Calculated properties

With DFT-r2SCAN, we obtain for tetragonal Ir2Rh4Zr2B [I4/mmm, No. 139] a bulk modulus K of 256 GPa.
With DFT-r2SCAN, we obtain for orthorhombic GaFe14Ti [Cmmm, No. 65] a magnitude of the Ga quadrupole coupling constant of 7.12 MHz and a highest Ga NQR frequency of 3.84 MHz.
Calculations on SrZnF4 [Cmc21] with r²SCAN + SOC yield a r2SCAN+SOC band gap of 5.13 eV.
Calculations on triclinic C15H9BrCl2O [P-1, No. 2] with r²SCAN+rVV10 yield an E_hull of 230 meV per atom, a cohesion energy of 5.18 eV/atom and a ρ_calc of 1.86 g/cm3.
With DFT-r2SCAN, we obtain for tetragonal Al3Pd2Ir [P4/mmm, No. 123] a reflectivity at 450 nm of 31 %, a reflectivity at 550 nm of 46 %, a reflectivity at 633 nm of 54 % and a reflectivity at 650 nm of 55 %.
Calculations on O3-CrLiO2 with r²SCAN+U yield a main component V_zz of the EFG tensor at Li of 0.034 ×10²¹ V/m², a quadrupole asymmetry parameter for lithium of 0.08, a magnitude of the Li quadrupole coupling constant of 0.032 MHz, a highest Li NQR frequency of 0.016 MHz, a main component V_zz of the EFG tensor at Cr of -0.31 ×10²¹ V/m² and a quadrupole asymmetry parameter for chromium of 0.61.
With DFT-HSE06, we obtain for alpha-Mg4B2S6O25 a calculated band-gap energy of 8.22 eV.
With DFT-r2SCAN, we obtain for tetragonal RuScSb2 [P4/nmm, No. 129] a ħω_p (intraband, unscreened) of 4.97 eV, a smallest principal Drude plasma energy ħω_p of 3.18 eV, a lowest-energy plasmon of 17.83 eV, a Q_LSP (−ε′/ε″) at 633 nm of 0.14, a solar absorptivity of the opaque material of 37 % and a daylight transmittance of a 10 nm film of 25 %.
Calculations on Sr2Pt3CuZn4 [P-4m2] with DFT-r2SCAN yield an E_f of -0.62 eV/atom.
Calculations on rhombohedral Mg2Ca5 [R-3m, No. 166] with DFT-r2SCAN yield a rigidity modulus of 11.9 GPa, a Young modulus of 30.1 GPa, a Poisson's ratio (μ) of 0.27, a ρ_calc of 1.64 g/cm3, a bulk modulus −V(∂P/∂V) of 21.6 GPa and a universal anisotropy index (5G_V/G_R + K_V/K_R − 6) of 3.0.
With r²SCAN+U shifted to the HSE06 gap, we obtain for orthorhombic VCrMgO4 [Imma, No. 74] a direct absorption edge (α = 1 μm⁻¹) of 3.00 eV, a calculated absorption onset relative to the band gap of 0.33 eV, a direct absorption edge (α = 10 μm⁻¹) of 3.03 eV, a direct-transition absorption coefficient α(589 nm) of 0.00 per μm and an ideal solar cell efficiency η (thickness L = 0.5 μm, direct absorption) of 3.7 %.
With DFT-r2SCAN, we obtain for BaSrAuZn [Amm2] a Ba-5d N(E_F) per eV per Ba atom of 1.09, a Sr-4d N(E_F) per eV per Sr atom of 0.61, an Au-5d N(E_F) per eV per Au atom of 0.042 and a Zn-3d N(E_F) per eV per Zn atom of 0.006.
With DFT-r2SCAN, we obtain for orthorhombic Fe10HfY [Pmmm, No. 47] a N(E_F) of 0.53 per eV per atom.
With r²SCAN+rVV10, we obtain for monoclinic RbNCl [P2_1/c, No. 14] a first-neighbor distance r(N–N) of 1.09 angstrom and a shortest Rb–Cl distance of 3.23 angstrom.
Calculations on tetragonal Sn3Te [P4/mmm, No. 123] with r²SCAN+rVV10 yield a bulk modulus K of 52 GPa.
Calculations on orthorhombic Au2PtNb2 [Immm, No. 71] with DFT-r2SCAN yield an interband imaginary permittivity ε″ at 3 eV of 16 and an interband imaginary permittivity ε″ at 5 eV of 12.